Ti7C2N5 (space group R-3m), O dopant on a N site (O_N) (site 2 of 3), x_O = 6.67% by GGA-PBEsol => density of states N(E) averaged over approximately E_F ± 0.4 eV 0.346 states/eV per atom
Pd9AgSn2 (space group P4/mmm) by optPBE-vdW => density of states N(E) averaged over approximately E_F ± 0.4 eV 0.777 states/eV per atom
Mg8YAg4 (space group C2/m) by OFR2 => density of states N(E) averaged over approximately E_F ± 0.4 eV 0.497 states/eV per atom
Pt3Cu2Al10 (space group I4/mmm), neutral vacancy on the Al sublattice (V_Al) (next to 6 Al, 2 Cu and 2 Pt), cell size N_atoms = 30 by HSE => density of states N(E) averaged over approximately E_F ± 0.4 eV 0.315 states/eV per atom
Ni3AuSb8 (space group R-3), neutral Sb-on-Au antisite, 48-atom cell by r²SCAN+rVV10 => density of states N(E) averaged over approximately E_F ± 0.4 eV 0.378 states/eV per atom
inverse perovskite Yb3PbO, Sc dopant on an Yb site (Sc_Yb), x_Sc = 16.7% by GGA-PBEsol (remark: doubtful: the average over energy may be far from the value at the Fermi level itself, and can even change the other way) => density of states N(E) averaged over approximately E_F ± 0.4 eV 1.563 states/eV per atom
Zr3B4 (space group Immm), neutral C interstitial, 35-atom cell by HSE => density of states N(E) averaged over approximately E_F ± 0.4 eV 0.248 states/eV per atom
Ta4Nb3V (space group P4/mmm) by HSE => density of states N(E) averaged over approximately E_F ± 0.4 eV 1.173 states/eV per atom
Mg7InCu2Ga2 (space group P1), dopant pair: middle by r²SCAN => density of states N(E) averaged over approximately E_F ± 0.4 eV 0.337 states/eV per atom
ZnVAlO4 (space group Imma) by r²SCAN+rVV10 => density of states N(E) averaged over approximately E_F ± 0.4 eV 0.196 states/eV per atom, spin polarisation of the electronic states near the Fermi level 100 %, max. atomic spin moment m_s 1.640 μ_B
Pd2In3 (space group P-3m1), Tl dopant on an In site (Tl_In) (11-fold site), 1 out of 27 by optB86b-vdW => density of states N(E) averaged over approximately E_F ± 0.4 eV 0.285 states/eV per atom
Pt2Si3 (space group P6_3/mmc) by DFT-LDA => density of states N(E) averaged over approximately E_F ± 0.4 eV 0.289 states/eV per atom
V2MnMo (space group P4/mmm) by MS2 => density of states N(E) averaged over approximately E_F ± 0.4 eV 0.585 states/eV per atom
CrIr3Ru2 (space group Amm2) by LAK => density of states N(E) averaged over approximately E_F ± 0.4 eV 0.756 states/eV per atom
Pt2Si (space group I4/mmm), Ag substituting for Pt, 1 in 16 by HSEsol => density of states N(E) averaged over approximately E_F ± 0.4 eV 0.201 states/eV per atom
Zr4InN2 (space group Cmcm), neutral vacancy on the N sublattice (V_N), cell size N_atoms = 28 by r²SCAN => density of states N(E) averaged over approximately E_F ± 0.4 eV 0.445 states/eV per atom